Simulation summary

| crystal | case | theory | ⁶⁹Ga nuclear quadrupole coupling eQV_zz/h [MHz] | Voronoi atomic spin population ρ [electrons] |
|---|---|---|---|---|
| GaN | N_i–N_i, charge +1, spin 1/2, about C1 symmetry, nucleus: Ga with 4 N at 1.93 to 1.94 Å, 2.72 Å from the atom with the most spin | PBEsol on HSE06 geometries | 15.6 | 0.008 |